Computed values

r²SCAN with a full core hole run on amorphous InGaZnO4 (a-InGaZnO4), O atom (of a hydroxyl; neighbours Zn at 2.00 Å (which has 4 O), Zn at 2.03 Å (4 O), Zn at 2.04 Å (4 O); H at 0.978 Å; 0.98 Å from the defect) at interstitial H (charge +1; as a hydroxyl; nearest metals Zn at 2.3 Å, Zn at 2.6 Å, Zn at 2.6 Å, Zn at 2.7 Å and Ga at 2.8 Å), 1 eV broadening, energy scale calibrated to ZnO's measured peak (remark: not checked against measurements; a learned potential made the glass) finished: peak cross-section of the O K-edge absorption (1st of 2 peaks) = 1.53 Mb, peak cross-section of the O K-edge absorption (2nd of 2 peaks) = 0.38 Mb